Simulation summary

Compound; Symmetry; Case; Theory; N(E) within ~0.4 eV of EF [states/eV per atom]; Stress along the uniaxial loading direction (positive for tension) [GPa]
Ni₅Ag₃In₄; P3m1, no. 156; [112̄0] axis strained uniaxially by +4.5%; r²SCAN; 0.585; 2.227